Relaxed structures from a DFT study of the Ga vacancy at the Ga core of the Lomer edge dislocation in GaP (F-43m)

They can include metastable forms and reference structures, such as a clean host or a free molecule. Learned potentials proposed many of the starting structures, and made any amorphous part.

The defect in the dipole's cell (Ga279P280, charge +1), relaxed in r2SCAN:
559
Lattice="19.1433 -19.3605 -1.9294 19.1434 19.3605 1.9258 0 0 15.4207" pbc="T T T"
Ga 19.172 -17.3 -0.003
P 17.367 -15.868 0.001
P 21.186 -15.916 -0.006
Ga 19.655 -11.767 -0.001
Ga 23.492 -11.8 -0.013
Ga 15.909 -11.671 0.008
Ga 12.145 -11.505 0.012
P 25.49 -10.45 -0.013
P 21.591 -10.384 -0.007
P 10.207 -10.251 0.017
P 14.078 -10.26 0.018
P 17.816 -10.331 0.008
Ga 8.332 -6.374 0.012
Ga 12.126 -6.409 0.031
Ga 15.883 -6.312 0.029
Ga 19.598 -6.222 0.002
Ga 23.45 -6.203 -0.006
Ga 27.38 -6.12 -0.009
Ga 31.328 -6.122 -0.01
P 10.244 -5.117 0.026
P 6.503 -4.977 -0.026
P 17.665 -4.843 0.005
P 21.468 -4.823 -0.003
P 25.354 -4.766 -0.006
P 33.355 -4.768 -0.007
P 29.354 -4.653 -0.007
Ga 9.072 -1.144 -0.005
Ga 5.349 -0.775 -0.004
Ga 15.093 -0.791 -0.014
Ga 1.482 -0.708 -0.003
Ga 18.944 -0.709 -0.003
Ga 22.827 -0.665 -0.003
Ga 35.879 -0.668 -0.004
Ga 26.779 -0.573 -0.002
Ga 31.923 -0.574 -0.003
P 13.968 -5.038 0.057
Ga 11.489 -1.262 0.08
P 18.79 -18.646 1.924
Ga 17.583 -14.508 1.928
Ga 21.395 -14.547 1.921
P 23.402 -13.192 1.916
P 19.54 -13.135 1.927
P 15.835 -12.995 1.935
Ga 10.207 -8.957 1.944
Ga 14.071 -8.965 1.945
Ga 17.825 -8.996 1.941
Ga 21.6 -8.997 1.923
Ga 25.485 -9.018 1.917
Ga 29.353 -9.028 1.912
P 8.294 -7.667 1.945
P 19.691 -7.59 1.929
P 23.529 -7.608 1.921
P 27.418 -7.559 1.917
Ga 6.598 -3.695 1.923
Ga 17.466 -3.476 1.925
Ga 21.285 -3.447 1.924
Ga 25.222 -3.368 1.923
Ga 33.484 -3.371 1.921
Ga 29.353 -3.221 1.922
P 8.474 -2.412 1.899
P 4.93 -2.119 1.92
P 15.495 -2.127 1.919
P 19.284 -2.059 1.925
P 23.142 -2.028 1.924
P 35.564 -2.031 1.922
P 27.151 -1.925 1.924
P 31.553 -1.927 1.924
Ga 7.863 1.844 1.913
Ga 12.54 1.838 1.898
Ga 3.889 2.019 1.921
Ga 16.525 2.017 1.916
Ga 20.388 2.067 1.923
Ga 24.172 2.123 1.926
Ga 34.529 2.119 1.926
Ga 27.699 2.577 1.93
Ga 31 2.575 1.931
P 10.203 2.992 1.91
P 5.991 3.337 1.916
P 14.416 3.325 1.911
P 18.37 3.444 1.918
P 22.193 3.502 1.926
P 25.756 3.774 1.93
P 32.944 3.77 1.932
P 29.35 4.122 1.933
Ga 8.268 7.424 1.911
Ga 12.146 7.417 1.906
Ga 16.054 7.536 1.896
Ga 19.903 7.588 1.916
Ga 23.662 7.707 1.926
Ga 27.413 7.857 1.935
P 10.208 8.886 1.912
P 14.067 8.902 1.91
P 17.959 8.96 1.908
P 21.742 9.028 1.919
P 25.496 9.124 1.93
Ga 19.981 13.145 1.92
Ga 23.724 13.084 1.911
Ga 16.119 13.155 1.919
P 18.104 14.538 1.92
P 21.921 14.531 1.919
P 12.143 -7.703 1.953
P 15.948 -7.622 1.957
Ga 10.23 -3.865 1.974
Ga 13.841 -3.72 1.976
P 11.983 -2.421 2.07
P 21.181 -15.913 3.849
Ga 23.493 -11.799 3.847
P 25.489 -10.448 3.845
Ga 23.448 -6.204 3.849
Ga 27.379 -6.121 3.846
Ga 31.326 -6.124 3.845
P 6.465 -5.017 3.845
P 25.353 -4.766 3.85
P 33.351 -4.77 3.847
P 29.352 -4.654 3.848
Ga 9.012 -1.172 3.827
Ga 5.327 -0.781 3.844
Ga 15.085 -0.774 3.832
Ga 18.943 -0.706 3.849
P 7.431 0.522 3.839
P 12.983 0.53 3.835
P 3.522 0.672 3.848
P 16.892 0.674 3.847
Ga 10.203 4.472 3.831
Ga 6.148 4.73 3.837
Ga 14.263 4.731 3.828
Ga 18.162 4.811 3.846
P 8.244 5.983 3.839
P 12.166 5.98 3.837
P 16.154 6.164 3.839
P 20.017 6.225 3.849
Ga 14.079 10.337 3.841
Ga 17.962 10.355 3.84
Ga 21.748 10.376 3.842
P 16.034 11.748 3.844
P 12.145 11.8 3.845
P 19.873 11.77 3.844
P 23.628 11.755 3.837
Ga 18.281 15.911 3.849
Ga 22.104 15.885 3.849
P 20.283 17.3 3.849
Ga 19.169 -17.3 3.851
P 17.364 -15.868 3.855
Ga 19.657 -11.771 3.857
Ga 15.909 -11.673 3.864
Ga 12.144 -11.506 3.866
P 21.591 -10.385 3.852
P 10.205 -10.252 3.868
P 14.077 -10.263 3.868
P 17.819 -10.337 3.866
Ga 8.316 -6.386 3.887
Ga 12.12 -6.407 3.875
Ga 15.869 -6.299 3.883
Ga 19.592 -6.219 3.853
P 10.228 -5.128 3.916
P 13.949 -5.013 3.911
P 17.656 -4.835 3.854
P 21.465 -4.822 3.852
Ga 1.472 -0.711 3.851
Ga 22.828 -0.665 3.851
Ga 35.873 -0.669 3.85
Ga 26.779 -0.573 3.853
Ga 31.921 -0.575 3.852
P 20.768 0.72 3.852
P 24.654 0.789 3.854
P 34.047 0.785 3.853
P 28.228 1.296 3.858
P 30.469 1.294 3.858
Ga 21.982 4.866 3.854
Ga 25.658 5.096 3.858
Ga 33.041 5.092 3.86
Ga 29.349 5.369 3.861
P 23.731 6.384 3.859
P 27.417 6.576 3.862
P 31.282 6.573 3.864
Ga 25.512 10.419 3.862
Ga 11.428 -1.177 4.006
P 8.444 -2.44 5.727
Ga 12.536 1.885 5.72
P 18.784 -18.645 5.78
Ga 17.585 -14.51 5.784
Ga 21.398 -14.55 5.778
P 23.405 -13.196 5.774
P 19.543 -13.138 5.784
P 15.836 -12.998 5.789
Ga 10.204 -8.968 5.797
Ga 14.067 -8.976 5.797
Ga 17.824 -8.999 5.794
Ga 21.597 -8.995 5.779
Ga 25.482 -9.017 5.774
Ga 29.351 -9.025 5.771
P 8.31 -7.653 5.832
P 12.139 -7.713 5.794
P 15.941 -7.628 5.799
P 19.684 -7.587 5.782
P 23.525 -7.606 5.778
P 27.415 -7.557 5.774
Ga 10.252 -3.827 5.839
Ga 6.564 -3.714 5.771
Ga 13.792 -3.66 5.808
Ga 17.458 -3.474 5.771
Ga 21.278 -3.446 5.778
Ga 25.218 -3.368 5.777
Ga 33.481 -3.372 5.776
Ga 29.35 -3.222 5.777
P 4.915 -2.12 5.773
P 15.487 -2.119 5.761
P 19.275 -2.056 5.78
P 23.136 -2.027 5.78
P 35.56 -2.032 5.777
P 27.147 -1.925 5.78
P 31.551 -1.927 5.779
Ga 7.846 1.857 5.752
Ga 3.882 2.022 5.772
Ga 16.518 2.022 5.771
Ga 20.385 2.067 5.779
Ga 24.17 2.122 5.782
Ga 34.526 2.118 5.781
Ga 27.698 2.576 5.785
Ga 30.998 2.574 5.786
P 10.198 3.009 5.757
P 5.982 3.349 5.765
P 14.422 3.352 5.76
P 18.368 3.443 5.778
P 22.191 3.5 5.782
P 25.755 3.774 5.785
P 32.942 3.77 5.786
P 29.349 4.122 5.787
Ga 8.268 7.43 5.768
Ga 12.148 7.428 5.765
Ga 16.066 7.557 5.772
Ga 19.909 7.594 5.776
Ga 23.666 7.714 5.789
Ga 27.411 7.857 5.79
P 10.208 8.891 5.77
P 14.07 8.909 5.771
P 17.969 8.973 5.775
P 21.746 9.035 5.774
P 25.5 9.133 5.798
Ga 19.968 13.138 5.774
Ga 23.692 13.056 5.773
Ga 16.113 13.152 5.774
P 18.094 14.534 5.776
P 21.905 14.523 5.774
P 11.956 -2.329 6.042
Ga 8.899 -1.137 7.591
Ga 19.174 -17.3 7.707
P 17.368 -15.869 7.712
P 21.189 -15.917 7.707
Ga 19.657 -11.771 7.712
Ga 23.493 -11.8 7.703
Ga 15.911 -11.677 7.718
Ga 12.146 -11.512 7.722
P 21.591 -10.385 7.706
P 25.49 -10.45 7.701
P 10.209 -10.257 7.724
P 14.079 -10.268 7.722
P 17.818 -10.337 7.72
Ga 12.111 -6.453 7.728
Ga 15.881 -6.325 7.73
Ga 19.587 -6.221 7.709
Ga 23.442 -6.203 7.706
Ga 27.375 -6.12 7.703
Ga 31.325 -6.122 7.702
P 6.472 -5.026 7.696
P 13.927 -5.041 7.704
P 17.641 -4.836 7.701
P 21.453 -4.82 7.708
P 25.346 -4.765 7.705
P 33.352 -4.768 7.704
P 29.349 -4.653 7.704
Ga 5.296 -0.778 7.696
Ga 15.036 -0.761 7.651
Ga 1.463 -0.71 7.704
Ga 18.919 -0.703 7.701
Ga 22.815 -0.665 7.706
Ga 35.871 -0.669 7.705
Ga 26.773 -0.573 7.708
Ga 31.919 -0.575 7.707
P 7.362 0.565 7.689
P 12.984 0.599 7.66
P 3.503 0.679 7.703
P 16.862 0.668 7.706
P 20.751 0.717 7.708
P 24.645 0.787 7.71
P 34.044 0.785 7.708
P 28.225 1.295 7.713
P 30.467 1.293 7.712
Ga 10.207 4.479 7.684
Ga 6.153 4.726 7.697
Ga 14.252 4.717 7.698
Ga 18.157 4.809 7.706
Ga 21.976 4.863 7.709
Ga 25.657 5.095 7.714
Ga 33.041 5.09 7.715
Ga 29.349 5.367 7.715
P 8.245 5.985 7.694
P 12.166 5.983 7.694
P 16.146 6.157 7.704
P 20.013 6.225 7.706
P 23.726 6.379 7.712
P 27.417 6.574 7.717
P 31.283 6.571 7.718
Ga 14.077 10.34 7.701
Ga 17.964 10.363 7.705
Ga 21.742 10.367 7.706
Ga 25.52 10.428 7.734
P 23.621 11.741 7.703
P 12.143 11.802 7.702
P 16.033 11.75 7.704
P 19.875 11.773 7.706
Ga 18.275 15.909 7.704
Ga 22.092 15.879 7.702
P 20.275 17.298 7.704
Ga 8.355 -6.346 7.767
P 10.298 -5.066 7.802
Ga 11.248 -0.884 7.938
P 8.482 -2.444 9.523
P 18.809 -18.648 9.634
Ga 17.585 -14.51 9.64
Ga 21.399 -14.55 9.634
P 23.406 -13.197 9.63
P 19.543 -13.138 9.639
P 15.836 -12.998 9.646
Ga 17.825 -8.999 9.648
Ga 21.598 -8.997 9.633
Ga 25.483 -9.018 9.629
Ga 29.351 -9.026 9.626
P 19.685 -7.588 9.636
P 23.525 -7.607 9.632
P 27.415 -7.557 9.629
Ga 6.588 -3.743 9.621
Ga 17.403 -3.498 9.629
Ga 21.244 -3.448 9.635
Ga 25.204 -3.368 9.633
Ga 33.486 -3.37 9.632
Ga 29.348 -3.222 9.633
P 4.964 -2.118 9.633
P 15.349 -2.111 9.605
P 19.21 -2.058 9.633
P 23.108 -2.029 9.634
P 35.57 -2.031 9.633
P 27.137 -1.925 9.635
P 31.552 -1.927 9.635
Ga 12.556 1.843 9.62
Ga 7.883 1.867 9.612
Ga 3.895 2.023 9.629
Ga 16.505 2.012 9.637
Ga 20.377 2.066 9.635
Ga 24.166 2.122 9.637
Ga 34.529 2.118 9.636
Ga 27.697 2.576 9.64
Ga 30.997 2.573 9.641
P 10.21 3.009 9.602
P 5.998 3.342 9.626
P 14.414 3.333 9.64
P 18.357 3.435 9.634
P 22.185 3.497 9.636
P 25.753 3.772 9.64
P 32.942 3.768 9.642
P 29.349 4.121 9.642
Ga 8.268 7.427 9.625
Ga 12.144 7.424 9.625
Ga 16.06 7.552 9.632
Ga 19.904 7.592 9.635
Ga 23.659 7.704 9.642
Ga 27.412 7.853 9.646
P 10.207 8.89 9.627
P 14.067 8.907 9.629
P 17.964 8.97 9.633
P 21.743 9.03 9.636
P 25.494 9.118 9.649
Ga 23.693 13.047 9.632
Ga 19.975 13.142 9.634
Ga 16.115 13.155 9.632
P 18.099 14.536 9.633
P 21.916 14.526 9.634
Ga 10.21 -8.974 9.655
Ga 14.076 -8.986 9.653
P 8.303 -7.675 9.663
P 12.15 -7.722 9.659
P 15.941 -7.625 9.661
Ga 13.975 -3.903 9.689
Ga 10.32 -3.77 9.759
P 11.297 -1.261 10.442
Ga 9.061 -1.24 11.424
P 12.752 0.209 11.374
P 7.534 0.521 11.534
P 16.798 0.629 11.549
Ga 10.199 4.462 11.539
Ga 19.177 -17.3 11.563
P 17.37 -15.87 11.566
P 21.192 -15.92 11.559
Ga 19.658 -11.771 11.566
Ga 23.493 -11.801 11.557
Ga 15.911 -11.677 11.575
Ga 12.147 -11.512 11.577
P 25.49 -10.451 11.555
P 21.591 -10.385 11.561
P 10.21 -10.258 11.583
P 14.08 -10.267 11.583
P 17.819 -10.337 11.574
Ga 8.341 -6.363 11.573
Ga 12.123 -6.448 11.587
Ga 15.87 -6.312 11.589
Ga 19.586 -6.22 11.561
Ga 23.442 -6.202 11.558
Ga 27.376 -6.12 11.557
Ga 31.327 -6.121 11.556
P 10.279 -5.099 11.628
P 6.491 -5.002 11.568
P 17.641 -4.834 11.565
P 21.454 -4.82 11.561
P 25.347 -4.765 11.56
P 33.355 -4.768 11.559
P 29.351 -4.653 11.559
Ga 14.991 -0.857 11.579
Ga 5.383 -0.778 11.558
Ga 1.498 -0.709 11.561
Ga 18.892 -0.713 11.567
Ga 22.806 -0.666 11.563
Ga 35.885 -0.668 11.561
Ga 26.771 -0.573 11.563
Ga 31.924 -0.575 11.563
P 3.565 0.669 11.556
P 20.729 0.71 11.559
P 24.637 0.786 11.563
P 34.054 0.784 11.564
P 28.225 1.295 11.567
P 30.468 1.292 11.568
Ga 6.153 4.723 11.555
Ga 14.248 4.706 11.563
Ga 18.153 4.806 11.56
Ga 21.973 4.86 11.564
Ga 25.656 5.094 11.568
Ga 33.042 5.088 11.57
Ga 29.349 5.365 11.571
P 8.245 5.979 11.552
P 12.16 5.972 11.551
P 16.14 6.149 11.561
P 20.009 6.221 11.561
P 23.724 6.375 11.567
P 27.417 6.572 11.573
P 31.284 6.569 11.575
Ga 14.076 10.34 11.557
Ga 17.964 10.363 11.56
Ga 21.744 10.37 11.565
Ga 25.511 10.415 11.575
P 23.625 11.746 11.568
P 12.143 11.802 11.558
P 16.034 11.75 11.559
P 19.877 11.773 11.562
Ga 18.289 15.912 11.561
Ga 22.121 15.883 11.561
P 20.299 17.3 11.56
P 13.924 -5.018 11.676
P 8.578 -2.369 13.434
Ga 12.406 1.664 13.42
P 14.327 3.211 13.416
P 18.797 -18.646 13.49
Ga 21.399 -14.551 13.487
Ga 17.586 -14.509 13.494
P 23.409 -13.201 13.481
P 19.544 -13.138 13.493
P 15.837 -12.997 13.502
Ga 10.21 -8.966 13.509
Ga 14.069 -8.974 13.51
Ga 17.823 -8.995 13.499
Ga 21.596 -8.993 13.487
Ga 25.483 -9.017 13.482
Ga 29.352 -9.026 13.48
P 8.305 -7.664 13.5
P 12.144 -7.709 13.524
P 15.941 -7.623 13.516
P 19.685 -7.585 13.491
P 23.526 -7.606 13.486
P 27.416 -7.557 13.483
Ga 10.364 -3.788 13.546
Ga 6.665 -3.65 13.464
Ga 17.473 -3.486 13.502
Ga 21.283 -3.446 13.491
Ga 25.22 -3.367 13.488
Ga 33.489 -3.37 13.487
Ga 29.354 -3.22 13.487
P 12.032 -2.264 13.468
P 15.51 -2.151 13.499
P 4.966 -2.11 13.485
P 19.281 -2.06 13.49
P 23.139 -2.027 13.489
P 35.573 -2.03 13.488
P 27.149 -1.924 13.489
P 31.557 -1.927 13.49
Ga 7.884 1.84 13.483
Ga 3.898 2.018 13.487
Ga 16.487 1.988 13.472
Ga 20.369 2.06 13.486
Ga 24.164 2.121 13.491
Ga 34.53 2.118 13.492
Ga 27.696 2.575 13.496
Ga 30.998 2.574 13.496
P 10.179 2.977 13.466
P 6.002 3.325 13.474
P 18.339 3.422 13.476
P 22.179 3.494 13.489
P 25.751 3.771 13.495
P 32.944 3.768 13.498
P 29.348 4.121 13.499
Ga 8.268 7.424 13.481
Ga 12.142 7.42 13.477
Ga 16.061 7.55 13.483
Ga 19.904 7.591 13.487
Ga 23.659 7.703 13.494
Ga 27.413 7.852 13.5
P 10.206 8.889 13.482
P 14.066 8.904 13.482
P 17.964 8.969 13.486
P 21.743 9.029 13.491
P 25.494 9.116 13.5
Ga 19.981 13.145 13.488
Ga 23.708 13.064 13.493
Ga 16.118 13.156 13.487
P 18.104 14.538 13.488
P 21.923 14.531 13.489
Ga 13.784 -3.659 13.621
P 7.452 0.519 15.408
P 12.987 0.5 15.409
P 3.534 0.671 15.414
P 16.892 0.668 15.413
P 20.767 0.72 15.416
P 24.653 0.789 15.419
P 34.05 0.785 15.419
P 28.229 1.296 15.423
P 30.47 1.294 15.423
Ga 10.204 4.454 15.405
Ga 14.219 4.648 15.366
Ga 6.155 4.713 15.405
Ga 18.147 4.798 15.402
Ga 21.972 4.859 15.416
Ga 25.656 5.094 15.423
Ga 33.042 5.09 15.426
Ga 29.349 5.367 15.426
P 8.246 5.972 15.403
P 12.159 5.962 15.396
P 16.118 6.117 15.385
P 20.004 6.215 15.409
P 23.723 6.374 15.421
P 27.416 6.573 15.428
P 31.284 6.571 15.431
Ga 14.077 10.339 15.408
Ga 17.967 10.364 15.411
Ga 21.748 10.373 15.416
Ga 25.518 10.421 15.421
P 16.035 11.75 15.412
P 23.63 11.75 15.418
P 12.144 11.801 15.412
P 19.879 11.774 15.414
Ga 18.293 15.914 15.415
Ga 22.129 15.89 15.415
P 20.303 17.302 15.414
